Simulation summary

Within r2SCAN+rVV10, the reaction Hf(NMe2)4 → HfC4H12N2* + C2H6N* + C2H6N* (Hf(NMe2)4 = tetrakis(dimethylamido)hafnium) at a full inhibitor layer of butanethiol (bound by BuSH → C4H9S* + H*; 0.7 per nm²) on SiO2 (amorphous, dried, strained exposed Si, 1.4 free OH/nm²) (1.45 nm² surface unit cell) (remark: an unconfirmed saddle; one patch of a glass that a learned potential made; the slab has a lower form) is found to have a reacting N-Si distance at the transition state (shorter of two) of 1.89 Å, a reacting N-Si distance at the transition state (longer of two) of 2.42 Å, a reacting Si-O distance at the transition state (shorter of two) of 1.68 Å, a reacting Si-O distance at the transition state (longer of two) of 1.92 Å and a reacting Hf-O distance at the transition state of 2.40 Å.